| compound | symmetry | system | method | result |
|---|---|---|---|---|
| NaSr2Ta3O9 | No. 164 | neutral Na-on-Ta antisite (NaTa) (site 2 of 2), vs. pure elements, 30 atoms/cell | DFT-r2SCAN | formation energy 0.13 eV |
| Cd5SeS2Te2 | No. 8 | - | DFT-r2SCAN | formation energy from the elements -0.67 eV/atom |